Simulation summary

compound; space group; case; functional; result; measured
Al2 Cu1; P-3m1, #164; Zn_Al center, 5.56% Zn substitution; r²SCAN; "lattice constant a 2.821 Å; lattice constant c 6.183 Å; mean distance from the doped site to its 12 nearest neighbours 2.739 Å; change in volume per atom -0.309 %"; -
Ge3Si2; Cm; Sn substituting for Ge (site 6 of 6), 1 in 18; PBEsol; "lattice constant a 6.874 Å; lattice constant b 3.971 Å; lattice constant c 16.33 Å; mean distance from the doped site to its 4 nearest neighbours 2.553 Å; change in volume per atom 1.559 %"; -
Hf2 Pb1 Zr3; P-6m2, #187; Ti_Zr center (next to 6 Hf and 6 Zr), 16.7% Ti substitution; PBEsol; "lattice constant a 3.216 Å; lattice constant c 14.89 Å; mean distance from the doped site to its 12 nearest neighbours 3.088 Å; change in volume per atom -1.951 %"; -
Cd2SSe; P3m1; -; PBEsol; "lattice constant a 4.217 Å; lattice constant c 13.76 Å"; -
PbZnSSe; P3m1; In substituting for Pb (4-fold site), 1 in 8; PBE+D3(BJ); "lattice constant a 3.900 Å; lattice constant c 15.17 Å; mean distance from the doped site to its 4 nearest neighbours 2.654 Å; change in volume per atom -1.089 %"; -
TiWPd2Si4; P4/mmm; Cd substituting for Pd (14-fold site), 1 in 8; PBEsol; "lattice constant a 4.139 Å; lattice constant c 6.564 Å; mean distance from the doped site to its 14 nearest neighbours 2.887 Å; change in volume per atom 1.710 %"; -
GST124; R3m, #160; Mg_Sb center (site 2 of 2), 1 out of 8; r2SCAN+rVV10; "lattice constant a 4.223 Å; lattice constant c 41.61 Å; mean distance from the doped site to its 6 nearest neighbours 2.970 Å; change in volume per atom -2.063 %"; -
P1 Sn1 Sr1; P4/nmm, #129; -; PBEsol; "lattice constant a 4.325 Å; lattice constant c 8.891 Å"; a = 4.345, c = 8.942 Å (NbCrN type)
Al2 As2 Ga1 P1; P3m1, #156; -; PBEsol; "lattice constant a 3.964 Å; lattice constant c 9.700 Å"; -
2H delafossite silver aluminate; -; Cl_O center, 1 out of 16; PBEsol; "lattice constant a 2.897 Å; lattice constant c 12.69 Å; mean distance from the doped site to its 4 nearest neighbours 2.324 Å; change in volume per atom 5.241 %"; -
RuAl; -; (110) film, about 11 Å thick; PBE; "lattice constant a 3.004 Å; lattice constant b 4.248 Å; mean distance to the nearest neighbour 2.589 Å; height between the outermost atoms 8.460 Å"; -
HfO2; P42/nmc; Si substituting for Hf, 1 in 8; PBEsol; "lattice constant a 3.551 Å; lattice constant c 5.021 Å; mean distance from the doped site to its 8 nearest neighbours 2.143 Å; change in volume per atom -2.176 %"; -
CdAl2HfO6; P-3m1; Ag substituting for Cd, 1 in 4; PBE; "lattice constant a 3.400 Å; lattice constant c 11.47 Å; mean distance from the doped site to its 6 nearest neighbours 2.336 Å; change in volume per atom -0.172 %"; -
Hf1 N5 Nb2 Ti2; C2/m, #12; -; PBEsol; "lattice constant a 10.16 Å; lattice constant b 3.062 Å; lattice constant c 7.547 Å"; -
Cd3 S1 Se2; P-3m1, #164; -; r²SCAN; "lattice constant a 3.970 Å; lattice constant c 9.726 Å"; -
Mn1 Se6 Zn5; Pmm2, #25; P_Se center (site 4 of 4), 1 out of 12; PBE; "lattice constant a 4.021 Å; lattice constant b 12.18 Å; lattice constant c 5.725 Å; mean distance from the doped site to its 4 nearest neighbours 2.357 Å; change in volume per atom -1.798 %"; -
Fe2 Ni1 Pt1; P4/mmm, #123; Co_Ni center, 25% Co substitution; PBEsol; "lattice constant a 3.648 Å; lattice constant c 3.650 Å; mean distance from the doped site to its 12 nearest neighbours 2.577 Å; change in volume per atom 0.003 %"; -
S1 Se1 Sn1; Cm, #8; P_Se center (site 4 of 4), 1 out of 8; PBE+D3(BJ); "lattice constant a 23.56 Å; lattice constant b 3.773 Å; lattice constant c 6.551 Å; mean distance from the doped site to its 3 nearest neighbours 2.603 Å; change in volume per atom -3.466 %"; -
beta-K2Hg3Ge2S8; -; Cl_S center (site 4 of 4), 6.25% Cl substitution; PBEsol; "lattice constant a 9.826 Å; lattice constant b 8.249 Å; lattice constant c 9.682 Å; mean distance from the doped site to its nearest neighbour 2.266 Å; change in volume per atom 1.294 %"; -
magnesium germanium phosphide; Pna21, #33; Al_Ge center, 1 out of 8; r²SCAN; "lattice constant a 6.715 Å; lattice constant b 8.120 Å; lattice constant c 6.505 Å; mean distance from the doped site to its 4 nearest neighbours 2.357 Å; change in volume per atom 0.135 %"; -
TiO2; I4/mmm; Cl substituting for O (2-fold site), 4.17% Cl; LDA; "lattice constant a 8.670 Å; lattice constant c 3.763 Å; mean distance from the doped site to its 2 nearest neighbours 2.257 Å; change in volume per atom 2.341 %"; -
Hg3Zn4Se2Te5; Cm; Ga substituting for Zn (site 4 of 4), 1 in 12; PBEsol; "lattice constant a 7.560 Å; lattice constant b 4.351 Å; lattice constant c 25.12 Å; mean distance from the doped site to its 4 nearest neighbours 2.688 Å; change in volume per atom 0.998 %"; -
Ge3 Si3 V1 W2; Cm, #8; As_Si center (next to 2 Ge, 3 Si, 2 V and 3 W), 1 out of 9; PBEsol; "lattice constant a 12.57 Å; lattice constant b 3.241 Å; lattice constant c 7.992 Å; mean distance from the doped site to its 10 nearest neighbours 2.659 Å; change in volume per atom 0.642 %"; -
TlSe-type indium monotelluride; -; -; PBE; "lattice constant a 8.629 Å; lattice constant c 7.231 Å"; a = 8.437, c = 7.139 Å (TlSe type, tetragonal)
Nb1 Ni1 Si1; F-43m, #216; Hf_Nb center, 1 out of 8; PBE; "lattice constant a 5.683 Å; mean distance from the doped site to its 4 nearest neighbours 2.487 Å; change in volume per atom 0.678 %"; -
O6 Pb1 Sr1 Ti2; I4mm, #107; Nb_Ti center, 1 out of 6; PBE; "lattice constant a 5.622 Å; lattice constant c 7.960 Å; mean distance from the doped site to its 5 nearest neighbours 1.996 Å; change in volume per atom -2.128 %"; -
2H-zinc selenide; -; -; PBEsol; "lattice constant a 3.974 Å; lattice constant c 6.530 Å"; a = 4 Å (wurtzite, metastable phase)
Cd1 O4 Si1 Zn1; I212121, #24; P_O center (site 2 of 2), 1 out of 16; PBEsol; "lattice constant a 6.786 Å; lattice constant b 7.185 Å; lattice constant c 7.497 Å; mean distance from the doped site to its nearest neighbour 2.213 Å; change in volume per atom 4.372 %"; -
Ag2CeYSe4; C2/m; -; PBEsol; "lattice constant a 12.54 Å; lattice constant b 4.198 Å; lattice constant c 7.259 Å"; -
S4 V1 W1; P-6m2, #187; Br_S center (next to 3 V), 6.25% Br substitution; PBE+D3(BJ); "lattice constant a 3.150 Å; lattice constant c 11.99 Å; mean distance from the doped site to its 3 nearest neighbours 2.538 Å; change in volume per atom 1.526 %"; -
IrPtSi2; Pmc21; -; PBEsol; "lattice constant a 3.544 Å; lattice constant b 6.029 Å; lattice constant c 5.440 Å; density 12.67 g/cm³; mean distance to the nearest neighbour 2.408 Å; shortest distance between two atoms 2.397 Å"; -
vanadium disulfide; -; nanosheet; PBEsol; "lattice constant a 3.124 Å; height between the outermost atoms 2.938 Å"; -